First-principles data

A Hf atom (in a molecule with no bond to the surface; bonded to O and 11 C) of intact adsorbed Hf(MeCp)2Me(OMe) on (101) surface of α-cristobalite SiO<sub>2</sub> bearing 2.4 trimethylsiloxy and 2.4 OH groups per square nanometer (surface concentration Γ = 0.61 nm⁻²) was studied in r2SCAN ΔSCF on r2SCAN+rVV10 geometries (remark: its lab check passed, but had no case like this; one of several forms of this termination; its calibration, in a metal, may not carry over; less sure for a transition metal in a compound), where its core-level Hf 4f7/2 binding energy (from the vacuum level of the adsorbate-free surface, calibrated to one measured line) equals 20.11 eV.
A Hf atom (in C8H24HfN4; bonded to 4 N, and to Cl of the surface) of reacted Hf(NMe2)4 (turned into C8H24ClHfN4 (with Cl from the slab, on Si)) on Si<sub>0.5</sub>Ge<sub>0.5</sub>(100)(2×1) surface with one chlorine atom bonded to each end of every dimer (surface concentration Γ = 0.82 nm⁻²) was studied in HSE06 ΔSCF on r2SCAN+rVV10 geometries (remark: its lab check passed, but had no case like this; one random arrangement of the alloy; its calibration, in a metal, may not carry over; other products may be lower; less sure for a transition metal in a compound), where its core-level Hf 4f7/2 binding energy (from the vacuum level of the adsorbate-free surface, calibrated to one measured line) equals 20.69 eV.